Pd4Se3S5 (R3) by DFT-r2SCAN (remark: doubtful: it includes the strain energy of another functional's geometry) -> enthalpy of mixing ΔH_mix from the Pa-3 end members PdSe2 and PdS2 18.05 meV atom⁻¹
PdSeS (P213) by DFT-PBE (remark: doubtful: the cell and its end members may not have kept one structure) -> enthalpy of mixing ΔH_mix from the Pa-3 end members PdSe2 and PdS2 16.71 meV atom⁻¹